According to TASK, an O vacancy near the interface of SiO2 on the ±c polar faces of 4H-SiC (a-SiO2, 3.4 Å from interface 1 with the Si-terminated (0001) face of 4H-SiC, 2-Si-bonded site) (remark: one site in one model; a metastable level in HSE06; the same calculation in HSE06 missed its lab check) has a defect level (+2/+1) above EV of 4H-SiC of 0.59 eV and a defect level (+1/0) above EV of 4H-SiC of 0.02 eV.